First-principles data

## barium triselenide (BaSe3) (P-421m)
r2SCAN results
E_form: -1.24 eV/atom

## ScMnCo4 (P63mc)
r2SCAN results
E_form: -0.24 eV/atom

## La2NiRhO6 (P21/m)
r2SCAN+U results
E_form: -2.50 eV/atom

## Mn2NCl (Pna21)
PBE results
magnetic moment per atom: 0.00 μ_B/atom

## rubidium ferrate (Rb2FeO4) (P-3m1)
r2SCAN+U results
calculated density: 3.61 g cm⁻³
energy relative to competing phases: 91 meV/atom

## Ti4Fe3Ir (Im-3m)
r2SCAN results
magnetic moment per atom: 0.21 μ_B/atom

## cerium hexaboride (CeB6) (Pm-3m), ISPIN = 1
r2SCAN results
calculated bandgap energy: 0.00 eV

## PtAl3 (Pnma)
r2SCAN results
magnetic moment per atom: 0.00 μ_B/atom

## Na3Ru2O8 (R-3m)
a learned potential, on a structure that the potential relaxed and DFT didn't results
volume after relaxation with a machine-learning interatomic potential instead of DFT: 13.81 Å3/atom
energy of formation ΔEf from a machine-learned interatomic potential at the geometry optimized with that potential rather than DFT: -1.150 eV/atom
ML-potential decomposition energy (negative if stable, structure relaxed by the potential and not by DFT): 75 meV/atom

## Sr2CrRuO6 (P4/mmm)
r2SCAN+U results
E_form: -2.44 eV/atom

## GdSc2Be3Si3 (P-6m2)
r2SCAN results
calculated density: 4.12 g cm⁻³
energy relative to competing phases: 8 meV/atom
atomization energy per atom: 4.80 eV/atom
density of states at the Fermi energy: 0.38 per eV per atom

## Cs3KCl4 (P4/mmm)
HSE06 results
calculated bandgap energy: 6.53 eV

## NbIrSb (F-43m)
PBE results
V/N: 20.4 Å3/atom

## Ca2CdSnS4 (Pmm2)
r2SCAN with spin-orbit coupling results
energy gap from the r2SCAN meta-GGA with spin-orbit interaction: 0.30 eV

## Tl3Be2Br11 (C2)
r2SCAN+rVV10 results
calculated density: 5.14 g cm⁻³
energy relative to competing phases: 60 meV/atom
atomization energy per atom: 2.73 eV/atom

## Cr4GeS8 (F-43m)
PBE results
E_form: -0.63 eV/atom

## Mn4NiRh2Pd (P4/mmm)
r2SCAN results
V/N: 13.9 Å3/atom

## MgAgAs-type ErPtSb
PBE results
V/N: 23.7 Å3/atom

## Li2ScPS (P-3m1)
r2SCAN results
V/N: 16.8 Å3/atom

## Li2BaSi6O14 (P2)
r2SCAN results
calculated minimum direct energy gap: 5.44 eV

## SrOsO4 (Pc)
r2SCAN results
magnetic moment per atom: 0.00 μ_B/atom

## PuMgNi4 (F-43m)
r2SCAN results
calculated density: 9.95 g cm⁻³
energy relative to competing phases: -21 meV/atom
atomization energy per atom: 4.19 eV/atom
density of states at the Fermi energy: 0.61 per eV per atom

## CsLuO2 (P3121)
r2SCAN results
V/N: 22.8 Å3/atom

## Mg2VO3 (C2/m), start: HSE06
DFT (HSE06) results
bandgap of the HSE06 calculation used as input to G0W0: 3.37 eV

## CeCo2Ni2Si (Cccm)
r2SCAN results
remark: the magnetic order is undecided
magnetic moment per atom: 0.00 μ_B/atom

## Pb3WO6 (R-3)
r2SCAN results
calculated minimum direct energy gap: 2.08 eV

## RbYCo2O5 (P4/mmm)
r2SCAN+U+rVV10 results
magnetic moment per atom: 0.00 μ_B/atom

## tetragonal cesium strontium chloride
r2SCAN+rVV10 results
E_form: -2.69 eV/atom

## CeRu3B2 (P6/mmm)
PBE results
calculated density: 9.67 g cm⁻³
energy relative to competing phases: -25 meV/atom
atomization energy per atom: 6.68 eV/atom
density of states at the Fermi energy: 0.72 per eV per atom

## Pd2PbBi (Cm)
r2SCAN results
calculated bandgap energy: 0.00 eV

## ScNi2As2 (I4/mmm)
r2SCAN results
magnetic moment per atom: 0.00 μ_B/atom

## Rb2Ti2O5 (C2/m)
r2SCAN+rVV10 results
bulk modulus B0: 70 GPa